## Ta2WN3 (space group P-6m2)
DFT-PBEsol results
bulk modulus: 376 GPa